Calculated properties

the gas-phase addition MoO2Cl2 + HCHO → Mo(HCOO)(OH)Cl2 | CCSD(T)//ωB97X-D3(BJ) (remark: not checked against measurements; its basis overbinds saddles with such heavy atoms, so the barrier is probably too low) | ΔH$_{TS}$ (298 K, singlet, step 1 of 2, vs. separated reactants) 72.9 kJ mol⁻¹
amorphous phase of In-Ga-Zn-O with 3:1:1 cation stoichiometry, O atom (bonded to 1 In, 1 Ga and 1 Zn; 2.92 Å from the defect) at an O vacancy holding one H (charge +1; as H on metal; the missing O was bonded to 1 In and 3 Zn; nearest metals Zn at 2.0 Å, Zn at 2.1 Å, Zn at 2.4 Å, In at 2.5 Å and In at 3.0 Å) | HSE06 on r²SCAN geometries (remark: such values missed their lab check; a learned potential made the glass) | ¹⁷O quadrupolar coupling constant C_Q 4.88 MHz
amorphous Si$_3$N$_4$ with 4.3 NH$_2$ and 4.3 NH per 100 Å² of surface, pyridine adsorbed, lateral cell area: 1.16 nm² | transition-state theory on HSE06-D3(BJ)//r²SCAN+rVV10 (remark: not checked against measurements; one patch of a glass that a learned potential made; the slab has a lower form) | Arrhenius activation energy for molecular desorption (250 °C) 0.60 eV | log10(k$_{des}$/s⁻¹) for molecular desorption at 150 °C 9.8 | log10(k$_{des}$/s⁻¹) for molecular desorption at 250 °C 11.2 | log10(k$_{des}$/s⁻¹) for molecular desorption at 350 °C 12.1 | log10(k$_{des}$/s⁻¹) for molecular desorption at 450 °C 12.8
pristine W(110), reaction Hf(OtBu)4 → C16H35HfO4* + H* (by C-H scission; Hf(OtBu)4 = tetrakis(tert-butoxo)hafnium) at a full inhibitor layer of bis(dimethylamino)dimethylsilane (bound by SiMe2(NMe2)2 → SiC4H12N* + C2H6N*; 1.3 per nm²), lateral cell area: 1.48 nm² | r²SCAN+rVV10 (remark: not checked against measurements; the inhibitors move aside, over an unknown barrier) | E$_{TS}$ relative to the separated reactants 0.65 eV | E$_{TS}$ − E$_{IS}$, with the adsorbed state as initial state (IS) 1.57 eV | inhibitor-induced shift in transition-state energy (inhibited minus uninhibited surface, each at its best site) 3.56 eV | ΔE, separated reactants → adsorbed products -0.34 eV
Al (Fm-3m), free-standing 0.66 nm diameter [110] nanowire, 6 atoms per repeat, 300 K, current along the wire | r2SCAN (remark: not checked against measurements) | ballistic Landauer conductance 9.94 G₀ | area-normalized ballistic conductance 2.28 ×10¹⁵ S/m² | ballistic G/A as a fraction of the bulk value 1.66 | relative conductivity σ/σ$_{bulk}$ (constant-τ approximation, same τ for both) 1.26
diamond-cubic Ge (Fd$\bar{3}$m, cubic), defect pair of fluorine in an interstitial position and fluorine in an interstitial position, most stable geometry for each charge state | DD-r²SCAN | relaxation volume ΔV$_{rel}$ of the 0 charge state 17.4 Å³ | lowest (most negative or least positive) strain derivative of the formation energy among defect orientations, (001) biaxial tension, q = 0 -194 meV/% | (dE_f/dε_∥)_max over orientations, (001) biaxial strain, tension positive, q = 0 -60 meV/% | minimum ∂E$_{form}$/∂ε over orientations, uniaxial tension along [110] with lateral relaxation, charge state 0 -179 meV/% | strain sensitivity of the defect formation energy under [110] uniaxial tensile stress, signed maximum over orientations (q = 0) -7 meV/%
surface reaction HBr(ads) → Br(ads) + H(ads) on Mo(110) | rev-vdW-DF2 (remark: this method missed its lab check; the saddle is mainly another motion than the bond's breaking) | activation energy from the adsorbed reactant 0.08 eV | E$_{TS}$ − E(gas-phase reactant) -0.44 eV
solution-phase reaction H$_2$O$_2$ + Si(OH)$_2$(GeH$_3$)$_2$ → H$_2$O + Si(OH)$_2$(GeH$_3$)(OGeH$_3$) (solvent: water), 1 M in pure H2O, no dissociation, no explicit solvent waters | r²SCAN-D4/SMD//B3LYP-D4 (remark: checked against only a few measurements) | G(products) − G(reactants) at 25 °C -461.9 kJ mol⁻¹
Rh(111) with adsorbed CHCNH | rev-vdW-DF2 (remark: this method missed its lab check) | formation energy w.r.t. CH$_4$(g) + NH$_3$(g) + H$_2$(g) 2.59 eV
amorphous phase of In-Ga-Zn-O with 2:1:2 cation stoichiometry, O atom (neighbours Ga at 1.78 Å (which has 4 O), Ga at 1.91 Å (5 O), In at 2.15 Å (6 O)), defect-free, melt-quenched sample 4, broadened by 1 eV, energy scale aligned to the experimental peak of ZnO | r²SCAN with half a core hole (remark: such values missed their lab check; a learned potential made the glass) | oxygen K-edge XAS onset (0.25 Mb cross-section threshold) 532.61 eV | O K-edge XAS centroid (528–548 eV) 539.42 eV | oxygen K-edge absorption peak energy (1st of 3 peaks) 534.3 eV | hν at the 2nd of 3 O K-edge absorption maxima 537.8 eV | O K-edge absorption peak energy (3rd of 3 peaks) 541.8 eV
a-HfO$_2$ with an OH site density of 6.7 sites/nm², reaction O-H* + Hf(OtBu)4 → O-Hf(OtBu)3* + tBuOH (Hf(OtBu)4 = tetrakis(tert-butoxo)hafnium) at a full inhibitor layer of bis(dimethylamino)dimethylsilane (bound by SiMe2(NMe2)2 + H* → SiC4H12N* + C2H7N; 1.7 per nm²), 1.19 nm² supercell, gas pressure 10 Pa | transition-state theory on ωB97M-V//r²SCAN+rVV10 (remark: not checked against measurements; a higher saddle may lie on the way; a surface atom is drawn up, over an unknown barrier; an unconfirmed saddle; crowded by its periodic images; one patch of a glass that a learned potential made; with estimated vibrations) | Arrhenius activation energy for reaction from the adsorbed state (250 °C) 1.78 eV | log10 of the first-order rate constant for reaction of the adsorbed species, in s⁻¹, at 250 °C -4.4
GaN with SiO$_2$ films on its polar faces, interstitial H (charge -1; 3.7 Å into the amorphous SiO2 from the interface at the N face (000-1) of GaN; nearest its centre are H at 0.0 Å, Ga at 1.5 Å and O at 2.8 Å) in a stack | PBEsol on HSE06 geometries (remark: atoms' shifts narrowly missed their lab check; one small model of the interface) | defect-induced initial-state O 1s binding-energy shift for one atom 3.1 Å from the defect center (higher-valued of 2 site types at that distance) -0.20 eV | Si 2p ΔBE due to the defect (initial state, single atom, r = 3.2 Å from the defect centre) -0.16 eV | O 1s ΔBE due to the defect (initial state, single atom, r = 3.5 Å from the defect centre) -0.16 eV | O 1s ΔBE due to the defect (initial state, single atom, r = 3.6 Å from the defect centre) -0.26 eV | Si 2p ΔBE due to the defect (initial state, single atom, r = 3.7 Å from the defect centre) -0.57 eV | O 1s ΔBE due to the defect (initial state, single atom, r = 3.9 Å from the defect centre) -0.12 eV
the transition state of the gas-phase reaction SiCl3(CH2CH2CH3) + SiF(OSiH3)3 → SiFCl2(CH2CH2CH3) + SiCl(OSiH3)3, singlet path; second reactant: a molecular model of a fluoride; surface modeled: silica | ωB97X-D3(BJ) | imaginary-mode wavenumber (magnitude) 132 cm^-1 | Hirshfeld group charge Q of the atoms originating from the first reactant 0.02 e
gas-phase bond fission of MoFCl yielding MoF + Cl | ωB97M-V//ωB97X-D3(BJ) (remark: not checked against measurements) | bond dissociation energy D_0 4.09 eV
TiI surface species on an Al$_3$Ti(110) slab with aluminum termination | r²SCAN+rVV10//rev-vdW-DF2 (remark: the same calculation in rev-vdW-DF2 missed its lab check) | energy of formation from Ti(s), HI(g) and H$_2$(g) -1.94 eV
zinc-blende SeZn, phosphorus replacing zinc, each chemical potential set to the energy per atom of the pure element | HSE06 (remark: not checked against measurements) | defect formation energy at mid-gap 3.78 eV | ground-state defect charge for E$_F$ − E$_V$ = E$_g$/2 1 e | defect formation energy at the valence band maximum (q = +3) 1.86 eV | defect formation energy at the valence band maximum (q = +2) 2.13 eV | defect formation energy at the valence band maximum (q = +1) 2.57 eV | defect formation energy at the valence band maximum (q = 0) 4.11 eV
amorphous InGaZnO4, O atom (neighbours Ga at 1.83 Å (which has 4 O), Ga at 1.90 Å (3 O), In at 2.27 Å (6 O); 4.88 Å from the defect) at an O vacancy holding one H (charge 0; as H on metal; the missing O was bonded to 2 Ga and 1 Zn; nearest metals Ga at 1.9 Å, Zn at 2.5 Å, Ga at 2.9 Å, Ga at 3.0 Å and In at 3.6 Å) | LAK on r²SCAN geometries (remark: not checked against measurements; a learned potential made the glass; this form is never the stable one in HSE06) | ¹⁷O Fermi contact term -29.6 MHz | ¹⁷O hyperfine coupling A$_{xx}$ (smallest-magnitude principal value) -18.1 MHz | intermediate-magnitude principal value of the ¹⁷O hyperfine tensor -18.4 MHz | principal ¹⁷O hyperfine coupling constant of largest magnitude -52.5 MHz
hexagonal LaNiP (P6$_3$/mmc, hexagonal), r2SCAN-relaxed structure | r²SCAN + SOC + Boltzmann transport with a constant mean free path (remark: not checked against measurements) | three-axis average of the transverse orbital MR at a field-mean free path product of 100 T nm 2.9 % | three-axis average of the transverse orbital MR at a field-mean free path product of 1000 T nm 94 % | three-axis-averaged longitudinal orbital magnetoresistance at Bλ = 100 T·nm 0.20 % | three-axis-averaged longitudinal orbital magnetoresistance at Bλ = 1000 T·nm 3.8 %
amorphous In-Ga-Zn oxide (In:Ga:Zn = 2:1:1), In atom (bonded to 5 O; 2.65 Å from the defect) at an O vacancy holding one H (charge +1; as H on metal; the missing O was bonded to 3 In and 1 Zn; nearest metals Zn at 1.9 Å, In at 2.1 Å, In at 2.5 Å, In at 2.6 Å and Zn at 3.5 Å) | LAK on r²SCAN geometries (remark: such values missed their lab check, which had only other elements; a learned potential made the glass) | C_Q(¹¹⁵In) 391 MHz
the reaction cyclo[C(C)CCHCHCH]* → CCHCHCHCC* on Ru(0001) | r²SCAN+rVV10//rev-vdW-DF2 (remark: not checked against measurements) | reaction energy for separately adsorbed reactants and products -0.51 eV
gas-phase dissociation GaMe(NH2)2 → Ga(NH2)2 + CH3 | CCSD(T)//ωB97X-D3(BJ) (remark: not checked against measurements) | bond dissociation energy D_0 3.39 eV
La2CCl (R-3m), r2SCAN structure | PBEsol + Boltzmann transport with a constant mean free path (remark: not checked against measurements) | three-axis average of the transverse orbital MR at a field-mean free path product of 100 T nm 0.30 % | three-axis average of the transverse orbital MR at a field-mean free path product of 1000 T nm 17 % | three-axis-averaged longitudinal orbital magnetoresistance at Bλ = 100 T·nm 0.12 % | three-axis-averaged longitudinal orbital magnetoresistance at Bλ = 1000 T·nm 6.0 %
the reaction HF* + O* → OH* + F* on Ir(211) | optB88-vdW//rev-vdW-DF2 (remark: not checked against measurements) | reaction energy for separately adsorbed reactants and products -0.58 eV
the reaction TiCpCl3(g) + 10 SiHCl3(g) → TiSi2(s) + 7 SiCl4(g) + SiCl2(g) + 5/2 C2H4(g) + H2(g) + 3 HCl(g) | rev-vdW-DF2 (remark: this method missed its lab check, putting depositions too far uphill) | reaction energy (electronic) 4.56 eV | reaction Gibbs energy at 200 °C with all gaseous species at partial pressures of 1 bar 2.85 eV | reaction Gibbs energy at 300 °C with all gaseous species at partial pressures of 1 bar 2.48 eV | reaction Gibbs energy at 400 °C with all gaseous species at partial pressures of 1 bar 2.11 eV